InSnCu2 in P-6m2, 3 + 3 superlattice | HSE06 hybrid DFT | V/N: 18.9 Å³/atom
SrInSnH in P3m1 | HSE06 hybrid DFT | calculated band gap: 0.85 eV
Cu$_{6}$TiIn in Pmm2, 1 + 1 superlattice | r2SCAN meta-GGA | V/N: 13.2 Å³/atom
Pt2Co3Cu3 in R-3m, 2 + 2 superlattice | r2SCAN meta-GGA | electronic DOS in a window of about ±0.4 eV centered on the Fermi energy: 0.639 states/eV per atom | spin polarisation in the vicinity of the Fermi level: -55.54 % | highest spin moment of any atom: 2.014 μ_B